Task: estimate the B2GP-PLYP-D3(BJ)//ωB97X-D3(BJ) result for the EI fragmentation FeF2(CO) + e⁻ → [CO]⁺ + FeF2 + 2e⁻ (gas phase) (remark: not checked against measurements).
Answer: thermochemical threshold energy at 0 K 14.45 eV

Q: What does ωB97M-V//ωB97X-D3(BJ) give for the gas-phase ion-pair formation e⁻ + CrO2Br → CrO2⁺ + Br⁻ + e⁻ (remark: not checked against measurements)?
A: The thermochemical threshold energy at 0 K is 9.40 eV.

Q: What does r2SCAN-D4//ωB97X-D3(BJ) give for the gas-phase dissociative ionization e⁻ + Ir(NMe2) → Ir⁺ + NMe2 + 2 e⁻ (remark: not checked against measurements; a ground state's spin is unsure)?
A: The thermochemical threshold energy at 0 K is 11.78 eV.

Task: estimate the r2SCAN-D4//ωB97X-D3(BJ) result for the gas-phase dissociative ionization e⁻ + MoCpCl2 → MoCl2⁺ + Cp + 2 e⁻ (remark: not checked against measurements).
Answer: thermochemical threshold energy at 0 K 12.19 eV

Task: estimate the B2GP-PLYP-D3(BJ)//ωB97X-D3(BJ) result for the dissociation of an isolated HfCl2 molecule into HfCl and Cl⁻ upon capture of a free electron (remark: not checked against measurements; spin-contaminated).
Answer: thermochemical threshold energy at 0 K 1.73 eV

Q: What does PBE0-D3(BJ)//ωB97X-D3(BJ) give for the gas-phase dissociative ionization e⁻ + WO2(OiPr)2 → WO2(OiPr) + OiPr⁺ (rearranged) + 2 e⁻ (remark: not checked against measurements)?
A: The thermochemical threshold energy at 0 K is 10.31 eV.

Task: estimate the PBE0-D3(BJ)//ωB97X-D3(BJ) result for the dissociation of an isolated AsH2Cl molecule into AsH2 and Cl⁻ upon capture of a free electron (remark: not checked against measurements).
Answer: thermochemical threshold energy at 0 K -0.38 eV

Q: What does ωB97M-V//ωB97X-D3(BJ) give for dissociative electron attachment to gas-phase SnF3(OH) yielding SnF2(OH)⁻ + F (remark: not checked against measurements)?
A: The thermochemical threshold energy at 0 K is 0.85 eV.

Task: estimate the B2GP-PLYP-D3(BJ)//ωB97X-D3(BJ) result for the gas-phase dissociative electron attachment e⁻ + HfPhCl3 → HfPhCl2 + Cl⁻ (remark: not checked against measurements).
Answer: thermochemical threshold energy at 0 K 1.93 eV

Q: What does PBE0-D3(BJ)//ωB97X-D3(BJ) give for the gas-phase ion-pair formation e⁻ + CF3COMe → CF3⁻ + CH3CO⁺ + e⁻ (parent molecule: 1,1,1-trifluoroacetone) (remark: not checked against measurements)?
A: The thermochemical threshold energy at 0 K is 9.00 eV.

Task: estimate the r2SCAN-D4//ωB97X-D3(BJ) result for the gas-phase dissociative ionization e⁻ + GeMe3Cl → GeMe2Cl + CH3⁺ + 2 e⁻ (remark: not checked against measurements).
Answer: thermochemical threshold energy at 0 K 13.28 eV

Task: estimate the CCSD(T)//ωB97X-D3(BJ) result for the AsO2 + F⁺ + 2e⁻ channel in the electron ionization of gas-phase AsO2F (remark: not checked against measurements).
Answer: thermochemical threshold energy at 0 K 21.28 eV

Q: What does CCSD(T)//ωB97X-D3(BJ) give for the gas-phase dissociative electron attachment e⁻ + SiMe3(O2CH) → SiMe3 + O2CH⁻ (remark: not checked against measurements)?
A: The thermochemical threshold energy at 0 K is 1.94 eV.

Task: estimate the CCSD(T)//ωB97X-D3(BJ) result for the gas-phase dissociative ionization e⁻ + SnH3(vinyl) → SnH3⁺ + C2H3 + 2 e⁻ (remark: not checked against measurements).
Answer: thermochemical threshold energy at 0 K 10.86 eV

Task: estimate the B2GP-PLYP-D3(BJ)//ωB97X-D3(BJ) result for the polar dissociation of an isolated H3PO4 molecule to PO(OH)2⁺ and OH⁻ by electron impact (parent molecule: phosphoric acid) (remark: not checked against measurements).
Answer: thermochemical threshold energy at 0 K 11.40 eV

Task: estimate the B2GP-PLYP-D3(BJ)//ωB97X-D3(BJ) result for the dissociation of an isolated PtBr2(CO)2 molecule into PtBr(CO)2 and Br⁻ upon capture of a free electron (remark: not checked against measurements).
Answer: thermochemical threshold energy at 0 K -0.32 eV

Task: estimate the B2GP-PLYP-D3(BJ)//ωB97X-D3(BJ) result for the gas-phase dissociative electron attachment e⁻ + SiCl2(NEt2) → SiCl2⁻ + NEt2 (remark: not checked against measurements).
Answer: thermochemical threshold energy at 0 K 1.17 eV

Q: What does r2SCAN-D4//ωB97X-D3(BJ) give for the gas-phase dissociative ionization e⁻ + MgCl(NHtBu) → MgCl + NHtBu⁺ (rearranged) + 2 e⁻ (remark: not checked against measurements)?
A: The thermochemical threshold energy at 0 K is 8.08 eV.

Q: What does B2GP-PLYP-D3(BJ)//ωB97X-D3(BJ) give for the gas-phase dissociative electron attachment e⁻ + MoHCl → MoCl⁻ + H (remark: not checked against measurements; a ground state's spin is unsure)?
A: The thermochemical threshold energy at 0 K is 1.32 eV.

Task: estimate the r2SCAN-D4//ωB97X-D3(BJ) result for the gas-phase dissociative electron attachment e⁻ + IrCp(C2Me2)(CO) → IrCp(C2Me2)⁻ + CO (C2Me2: 2-butyne) (remark: not checked against measurements).
Answer: thermochemical threshold energy at 0 K 1.41 eV

Q: What does r2SCAN-D4//ωB97X-D3(BJ) give for the gas-phase dissociative ionization e⁻ + CuF → Cu + F⁺ + 2 e⁻ (remark: not checked against measurements)?
A: The thermochemical threshold energy at 0 K is 21.71 eV.

Task: estimate the ωB97M-V//ωB97X-D3(BJ) result for the gas-phase ion-pair formation e⁻ + ZrCl3(OSiMe3) → ZrCl2(OSiMe3)⁺ (rearranged) + Cl⁻ + e⁻ (remark: not checked against measurements).
Answer: thermochemical threshold energy at 0 K 8.10 eV

Task: estimate the r2SCAN-D4//ωB97X-D3(BJ) result for the gas-phase ion-pair formation e⁻ + Ir(hfac)(CO) → Ir(CO)⁺ + hfac⁻ + e⁻ (hfac: hexafluoroacetylacetonato) (remark: not checked against measurements).
Answer: thermochemical threshold energy at 0 K 8.61 eV

Task: estimate the ωB97M-V//ωB97X-D3(BJ) result for the gas-phase electron-impact dissociative ionization e + SnH3(NH2) → SnH2(NH2)⁺ + H + 2e (remark: not checked against measurements).
Answer: thermochemical threshold energy at 0 K 9.99 eV